Computed values

OH adlayer on the Al/Cu-terminated (001) surface of η2-CuAl (axis setting b < c < a), slab area 1.23 × 10⁻¹⁴ cm² per cell by rev-vdW-DF2 (remark: not checked against measurements) -> mean formation energy per adsorbate (0.8 per nm², against H2O(g) and H2(g)) -1.44 eV
N adatom overlayer on Al/Ru-terminated RuAl(110), slab area 1.01 × 10⁻¹⁴ cm² per cell by RPBE//rev-vdW-DF2 (remark: not checked against measurements; the surface itself rearranges; may be far too high, as forms that rebuild the surface were set aside) -> mean formation energy per adsorbate (14.8 per nm², against N2(g)) 0.47 eV, mean formation energy per adsorbate (15.8 per nm², against N2(g)) 1.01 eV